tetragonal Cu2CdMgO4 (P4mm, #99), at 2.5 GPa
functional: LAK
near-Fermi-level density of states (DOS, window half-width ≈ 0.2 eV): 0.225 states/eV per atom

monoclinic VTiCr4C4 (C2/m, #12), on the lattice of Cr4HfVC4
functional: DFT (LDA)
near-Fermi-level density of states (DOS, window half-width ≈ 0.2 eV): 1.056 states/eV per atom
largest atomic spin magnetic moment: 0.002 μ_B

tetragonal InAl3 (I4/mmm, #139)
functional: DFT-r2SCAN
remark: without LO-TO splitting
highest-frequency Γ mode without LO–TO splitting: 265 cm-1

orthorhombic Ta3Zr2HfN6 (Pmm2, #25)
functional: DFT-PBE
longest Ta–X distance (X = first-shell neighbor): 2.285 Å

HfNb2N3 (P4/mmm)
functional: WC
near-Fermi-level density of states (DOS, window half-width ≈ 0.4 eV): 0.449 states/eV per atom

tetragonal TaAlS4 (I4_1md, #109)
functional: DFT-PBEsol
volume: 19.4 Å^3/atom

RbPbF3 (Pm-3m), at 2 GPa
functional: DFT-PBEsol
volume: 21.0 Å^3/atom

monoclinic TaLa2SbO8 (Cm, #8)
functional: PET-OMAD-S+D3(BJ) (machine-learned potential)
volume: 13.8 Å^3/atom